DFT results

Within DFT (r2SCAN), CsNb(PO4)2 [P21/m] is found to have a magnetization M of 0.0 μ_B/atom.
K2TaSbO6 [R3] was studied in DFT (r2SCAN), where its volume per atom equals 15 Å³ per atom.
tetragonal CdGa$_{2}$SiAs$_{4}$ [I-42m] was studied in hybrid DFT (HSE06), where its theoretical band gap equals 1.1 eV.
Within DFT (r2SCAN), cubic Os$_{2}$BeSi [Fm-3m] (wavelength: 400, thickness: 10) is found to have a lowest plasma energy ħω_p over all polarisations of 8.88 eV, a transparency bandwidth above the lowest plasmon energy of 0.00 eV, a reflectance R at λ = 400 nm of 25 %, a negative of the ratio of the real to the imaginary part of the permittivity at 400 nm of 0.00, a L* of 91 and an a* of -12.